First-principles data

When Cu4Pt5Pd (space group P2/m, no. 10) is calculated with HSE06 hybrid DFT (remark: doubtful: the k-mesh, or the interpolation on it, may be too coarse), the density of states within about 0.4 eV of the Fermi level is 0.557 states/eV per atom.